Relaxed structures from a DFT study of amorphous Ti48Si12C40; melt-quenched

They can include metastable forms, forms that only their symmetry keeps from distorting, and reference structures, such as a clean host or a free molecule. Many lattices were held, and may come from another functional. Learned potentials proposed many of the starting structures, and made any amorphous part.

A cell of the glass (56 C, 17 Si and 67 Ti atoms), relaxed in PBEsol with its volume free:
140
Lattice="11.7802 0 0 0 11.7802 0 0 0 11.7802" pbc="T T T"
Ti 10.785 0.7 0.071
Si 1.239 2.166 0.107
C 3.467 8.064 0.303
Ti 8.431 8.685 0.28
C 2.321 5.377 0.373
Si 7.264 3.835 0.521
Si 6.388 1.179 0.558
C 11.017 4.78 0.568
Si 3.523 10.438 0.562
Ti 3.698 1.451 0.738
Si 4.91 4.416 0.737
C 0.33 7.76 0.811
Ti 5.393 8.678 0.853
Si 1.407 11.438 0.91
C 10.155 9.98 1.127
Si 9.306 4.858 1.304
C 9.135 6.795 1.271
C 6.992 9.952 1.511
Ti 2.546 3.811 1.644
Ti 6.737 6.233 1.576
Ti 11.372 3.149 1.721
Ti 8.61 2.186 1.775
Ti 3.685 6.513 1.858
Ti 1.864 8.701 1.88
Ti 8.637 11.271 1.907
C 10.292 1.057 1.996
Ti 0.749 5.95 1.969
C 8.477 7.644 2.157
Ti 10.659 8.268 2.215
Ti 5.417 11.205 2.372
Ti 5.777 2.682 2.452
C 7.131 0.938 2.585
Ti 11.39 11.11 2.604
C 3.718 2.309 2.728
C 5.396 7.491 2.686
C 3.461 0.906 2.808
C 1.075 4.107 2.991
Ti 7.062 8.644 3.176
C 2.341 7.189 3.258
C 11.123 6.495 3.418
C 0.718 9.51 3.443
Ti 2.403 11.059 3.383
Ti 1.77 2.141 3.545
Si 9.612 3.693 3.465
Ti 8.884 6.226 3.623
C 6.239 0.837 3.667
Si 7.294 4.163 3.779
C 11.138 9.424 3.941
Ti 10.554 1.433 4.046
C 0.696 0.487 4.076
Ti 3.997 8.432 4.067
Si 3.985 3.613 4.154
Ti 5.872 6.281 4.422
Ti 11.7 4.771 4.542
C 4.144 10.59 4.458
Ti 7.84 1.7 4.629
Ti 0.711 7.754 4.574
Ti 4.519 0.968 4.661
C 10.583 6.722 4.705
Ti 2.76 5.746 4.766
C 7.579 7.397 4.774
Ti 9.42 8.614 4.897
Si 5.912 10.247 5.01
Si 9.365 11.277 5.101
C 0.756 1.198 5.348
Ti 0.236 10.703 5.338
Ti 9.137 3.862 5.828
C 4.272 7.213 5.753
Ti 2.406 2.751 6.021
C 1.221 6.036 6.031
Si 11.418 2.623 6.061
Ti 5.768 3.405 6.163
C 5.996 5.363 6.373
C 5.426 6.655 6.498
C 1.891 9.819 6.508
C 3.365 0.977 6.633
C 7.848 2.418 6.577
C 0.712 9.017 6.573
Ti 3.713 10.656 6.641
Ti 10.389 6.645 6.7
Ti 7.65 6.725 6.657
C 4.742 1.13 6.811
Ti 7.846 10.15 6.828
C 3.802 4.034 6.896
C 9.056 8.331 6.89
Ti 2.341 7.684 6.97
Ti 9.478 1.089 7.346
C 0.51 6.066 7.28
Ti 10.558 9.687 7.289
Ti 1.465 0.613 7.386
C 9.217 5.094 7.372
Ti 5.314 8.435 7.572
Ti 6.544 1.22 7.676
Ti 2.108 4.789 7.673
C 1.359 2.715 7.967
Ti 11.124 4.096 8.03
Ti 5.043 5.211 8.213
C 11.324 11.597 8.193
Ti 3.867 2.365 8.299
Ti 8.127 3.565 8.333
C 8.08 11.682 8.427
C 5.912 3.213 8.474
Ti 1.212 9.852 8.581
C 4.623 10.405 8.643
Ti 8.802 8.174 8.931
Ti 0.045 7.211 9.002
C 3.306 10.838 8.981
C 9.799 2.424 9.052
C 1.23 3.589 9.112
Si 9.558 5.769 9.136
Si 2.996 6.482 9.178
C 4.787 7.239 9.178
Ti 6.709 10.359 9.216
C 1.934 8.046 9.267
C 10.797 9.121 9.285
C 0.4 11.622 9.341
C 6.518 4.198 9.434
Ti 0.061 1.877 9.465
Ti 9.782 11.015 9.645
Si 6.432 7.968 9.923
Ti 3.683 8.923 10.027
Ti 7.887 1.294 10.213
C 9.916 1.547 10.226
C 10.299 8.306 10.344
Ti 2.154 0.148 10.373
C 3.672 1.727 10.358
C 7.474 3.515 10.432
Ti 4.793 11.729 10.39
Ti 5.424 2.823 10.56
Ti 2.959 3.783 10.608
Ti 7.508 5.721 10.575
Ti 9.67 3.624 10.838
Ti 0.603 4.612 10.839
Ti 4.608 6.426 11.096
Ti 1.813 7.137 11.29
Ti 10.551 6.674 11.536
Ti 11.58 9.475 11.463
C 6.539 7.272 11.637
Si 6.914 10.768 11.614
C 9.701 10.636 11.741

A cell of the glass (56 C, 17 Si and 67 Ti atoms), relaxed in PBEsol with its volume free:
140
Lattice="11.7684 0 0 0 11.7684 0 0 0 11.7684" pbc="T T T"
Ti 2.47 4.477 0.249
C 1.059 6.323 0.165
Ti 10.634 7.846 0.318
Ti 7.349 2.42 0.425
Ti 3.664 10.598 0.369
Ti 5.224 4.713 0.524
Ti 4.075 7.426 0.511
Ti 6.492 9.303 0.528
C 6.153 6.952 0.568
Ti 1.562 8.504 0.601
Si 5.836 0.195 0.8
Si 0.359 3.119 0.956
C 2.12 6.484 1.073
Ti 4.092 2.078 1.335
C 6.737 5.875 1.29
C 9.102 1.752 1.462
C 10.094 6.111 1.464
Si 10.212 0.233 1.581
C 2.423 0.862 1.63
Ti 9.865 3.879 1.636
Ti 8.206 7.21 1.659
C 3.275 9.147 1.793
Si 11.456 9.889 1.834
C 3.759 4.033 2.002
Si 8.714 9.631 2.069
Ti 0.382 5.923 2.19
C 0.22 8.098 2.221
C 8.297 2.533 2.366
Ti 7.806 0.227 2.545
Ti 7.462 4.551 2.527
C 6.959 8.846 2.491
C 3.662 8.142 2.725
C 11.621 2.88 2.792
C 9.599 5.791 2.776
Ti 3.082 5.879 2.768
Ti 5.626 7.15 2.764
Ti 1.991 3.314 2.927
Ti 0.776 0.746 2.964
Si 3.3 0.021 3.056
Ti 5.064 9.785 3.179
Si 5.447 1.114 3.308
Ti 10.344 7.946 3.312
Ti 1.707 9.219 3.312
Ti 9.953 1.873 3.667
Ti 5.065 3.926 3.75
Ti 10.101 10.824 3.844
C 1.521 5.128 4
Ti 7.545 2.486 4.301
C 4.461 5.862 4.264
C 0.4 10.995 4.309
Ti 7.726 8.617 4.442
C 8.553 0.422 4.581
C 7.073 4.476 4.555
Ti 11.756 3.847 4.747
Ti 9.115 5.335 4.732
C 5.68 8.389 4.749
Ti 3.666 7.764 4.913
C 5.565 2.033 5.005
C 9.788 9.139 5.008
Si 2.239 1.79 5.057
Ti 6.607 0.038 5.236
Ti 6.255 6.248 5.186
C 9.438 3.226 5.292
Ti 0.867 6.677 5.326
C 1.813 8.684 5.273
Ti 2.328 10.853 5.339
Ti 3.067 4.924 5.546
C 10.556 2.351 5.646
C 8.169 6.941 5.614
Ti 11.749 9.502 5.621
Ti 11.652 0.549 6.026
C 10.992 5.658 6.108
C 6.51 1.946 6.163
Ti 9.865 7.61 6.43
Ti 8.841 1.47 6.476
C 2.725 6.745 6.539
Ti 5.561 9.504 6.513
Ti 9.007 10.426 6.478
Ti 7.185 3.921 6.624
Ti 4.4 2.663 6.702
Si 4.2 11.534 6.837
C 7.082 10.818 6.943
Si 1.016 2.785 6.952
C 1.049 10.683 7.032
Ti 10.317 3.907 7.089
C 5.117 4.577 7.12
C 5.942 5.726 7.138
C 10.115 0.167 7.46
C 2.513 3.813 7.548
Ti 7.288 7.257 7.543
Ti 1.923 8.62 7.452
Si 1.998 5.638 7.835
Ti 6.384 0.768 7.946
C 9.009 8.881 7.87
Ti 4.334 7.08 7.975
Ti 2.152 0.41 8.218
C 4.327 1.063 8.176
Ti 11.326 6.063 8.318
C 5.826 8.611 8.347
Ti 11.221 10.418 8.307
Si 8.685 5.183 8.422
Ti 11.214 1.492 8.74
Ti 7.471 9.9 8.832
Si 8.999 0.325 9.024
Ti 6.205 5.017 9.071
C 3 8.57 9.237
Ti 1.073 3.688 9.283
Ti 3.782 4.105 9.266
Ti 4.418 10.073 9.272
C 0.636 0.035 9.544
Ti 8.017 2.757 9.462
C 7.71 6.378 9.499
Si 0.051 8.285 9.482
Si 10.389 3.744 9.586
Ti 9.169 7.799 9.61
C 5.742 3.099 9.777
C 4.523 6.161 9.828
Ti 2.177 6.793 10.13
Ti 1.667 10.09 10.13
C 10.903 6.847 10.214
Ti 6.185 7.667 10.171
Ti 4.664 1.254 10.259
C 3.155 11.545 10.274
C 2.502 2.916 10.376
Si 7.118 0.28 10.502
C 3.272 8.718 10.714
C 7.81 8.979 10.687
C 6.543 3.783 10.755
C 3.802 5.634 10.917
C 4.713 9.033 11.075
Si 11.511 11.572 11.134
C 9.318 3.765 11.202
C 3.531 2.686 11.275
Ti 7.892 5.229 11.269
Ti 9.272 10.437 11.319
Ti 1.855 1.192 11.357
Ti 10.158 1.871 11.399
Ti 11.124 5.246 11.413
C 11.547 9.763 11.668
C 8.619 8.465 11.753

A cell of the glass (56 C, 17 Si and 67 Ti atoms), relaxed in PBEsol with its volume free:
140
Lattice="11.7433 0 0 0 11.7433 0 0 0 11.7433" pbc="T T T"
C 1.158 6.303 0.17
C 1.93 9.707 0.191
Ti 7.317 7.282 0.434
Ti 5.567 0.307 0.6
Si 5.32 5.7 0.694
Si 2.983 6.157 0.703
C 11.173 1.158 0.803
C 11.291 4.163 0.897
C 9.042 6.211 0.888
C 0.208 7.193 0.858
Ti 9.367 11.629 0.863
Ti 2.744 1.033 1.092
Ti 3.77 9.806 1.098
Ti 10.068 8.186 1.264
Si 7.641 9.821 1.277
C 1.823 10.734 1.269
Si 7.537 1.724 1.538
C 6.008 8.856 1.516
Ti 5.35 3.145 1.645
C 10.736 10.109 1.644
C 7.638 3.594 1.691
Si 2.776 3.832 1.689
Ti 1.257 8.764 1.952
Ti 9.643 4.478 2.068
C 4.344 11.579 2.126
Ti 0.151 2.606 2.151
Ti 0.655 5.553 2.184
C 8.594 6.556 2.196
Ti 0.218 11.559 2.406
Ti 4.706 7.521 2.477
Ti 6.851 5.294 2.584
C 11.262 9.423 2.824
C 1.601 1.26 3.031
C 3.004 8.868 2.985
Ti 7.474 8.048 3.147
Ti 5.568 10.179 3.173
Ti 7.723 0.037 3.43
Ti 5.423 1.152 3.439
C 10.186 2.854 3.393
Ti 2.755 11.163 3.431
C 10.923 5.569 3.608
Ti 9.505 10.16 3.563
Ti 3.082 2.481 3.829
Ti 7.837 2.926 3.785
C 5.67 3.545 3.812
Si 10.076 0.991 3.896
Ti 4.233 5.122 3.863
C 5.951 6.613 4.004
C 3.983 9.17 3.986
Ti 10.732 7.788 4.12
Ti 8.996 5.782 4.384
C 7.255 9.812 4.366
C 2.472 4.256 4.578
Ti 2.599 7.605 4.753
Ti 0.479 9.802 4.772
C 7.051 1.24 4.934
C 7.138 6.857 4.924
Ti 0.807 1.036 4.999
C 3.937 1.071 4.999
C 2.426 5.533 5.117
Si 10.368 3.298 5.198
Ti 5.527 8.244 5.328
Ti 6.589 4.912 5.416
Ti 0.184 5.849 5.403
C 10.26 9.504 5.434
C 0.801 7.918 5.508
C 1.846 11.101 5.462
C 8.542 3.912 5.564
C 4.803 0.211 5.651
C 10.537 1.386 5.738
Ti 8.415 8.57 5.717
Ti 5.518 2.358 5.877
C 9.914 6.765 5.925
Ti 3.596 10.183 5.922
Ti 6.697 11.033 6.007
Ti 8.521 1.709 6.304
C 3.718 8.096 6.443
Ti 1.815 3.718 6.457
C 11.497 4.111 6.6
C 5.137 4.329 6.721
Ti 10.277 11.158 6.679
C 1.611 1.756 6.771
Ti 11.087 8.246 6.909
C 6.648 9.006 6.943
Ti 9.571 4.913 7.029
Ti 3.665 6.098 7.102
C 9.236 7.144 7.146
C 8.405 11.429 7.404
C 5.652 5.451 7.456
Ti 7.138 7.003 7.533
Ti 1.613 11.549 7.475
Ti 11.383 2.09 7.573
C 2.695 1.814 7.686
Ti 4.353 0.57 7.797
Ti 2.115 8.491 7.831
C 5.711 2.138 7.995
C 3.26 10.376 7.994
C 2.287 4.695 8.24
Ti 4.872 8.885 8.158
Ti 4.119 3.514 8.309
Ti 6.906 3.934 8.291
C 11.438 0.085 8.397
Ti 7.191 0.858 8.534
C 0.385 7.31 8.599
Ti 7.717 9.675 8.579
Si 9.108 2.552 8.663
Ti 0.161 4.655 8.686
C 3.61 7.267 8.809
Si 11.571 9.964 8.864
Ti 9.917 7.214 9.088
C 6.568 7.944 9.485
Ti 9.654 0.107 9.567
C 2.489 4.188 9.596
Si 9.279 4.631 9.624
Ti 5.246 6.237 9.599
C 0.407 2.863 9.714
C -0.001 6.539 9.718
Si 5.448 11.151 9.708
Ti 2.094 6.226 9.81
Si 0.304 1.05 9.891
C 5.594 4.118 9.897
Si 7.735 6.367 9.892
Ti 2.686 1.889 9.968
Ti 2.948 10.578 10.105
Ti 5.596 2.087 10.175
Si 3.47 8.155 10.511
Si 9.753 9.359 10.556
C 1.754 0.363 10.755
Ti 0.707 8.261 10.812
Si 7.6 10.96 10.789
Si 8.013 1.73 10.875
Ti 5.762 9.109 11.012
Ti 3.967 4.027 11.121
C 10.741 0.768 11.238
Ti 10.468 2.834 11.175
Ti 1.227 4.109 11.405
Ti 7.286 4.325 11.43
Ti 10.751 5.817 11.476
Ti 0.201 10.826 11.603
C 4.302 1.955 11.712
